InAu₄Ca₅(110) surface (P4/mmm, no. 123), 10.1 Å film by r2SCAN => surface energy σ 0.7 J/m²
CrSrBaO₄(010) surface (P2₁/m, no. 11), 14.4 Å film by PBEsol => surface energy σ 0.5 J/m²
MgRbSbBr₆(11-20) surface (P312, no. 149), 10.6 Å film by HSE06 => calculated E_gap 3.6 eV
Mo₂WSe₃Te₃, neutral tellurium on the selenium site (Te_Se) (next to 3 Mo) in a sheet, 27-atom cell by LDA (remark: doubtful) => ionization potential 5.1 eV
CdI₂ (P-3m1, no. 164), nanosheet, 1 layer by rVV10 => ionization potential 6.4 eV
γ-GaSe (R3m, no. 160), calcium substituting for gallium (Ca_Ga) (site 1 of 2), 1 in 14 by r²SCAN+D3(BJ) => substitutional energy -1.0 eV
SnAuLa(110) surface (F-43m, no. 216), 4.9 Å film by LDA => electron affinity χ 3.3 eV
In₂TlRbI₄ (P2/m, no. 10) by r2SCAN (remark: doubtful) => hole effective mass (harmonic mean over directions) 0.376 m_e